First-principles data

LuGe2TaO8 (I-4); LDA (remark: doubtful: it includes the strain energy of another functional's geometry); formation energy -2.8 eV per atom